First-principles data

At the ωB97X-D3(BJ) level, gaseous Ru(C2H4)(CO)4⁻ (doublet, in loosely held pieces, anion of: tetracarbonyl(ethylene)ruthenium) shows a distance between the closest pair of ruthenium and carbon atoms of 1.889 Å.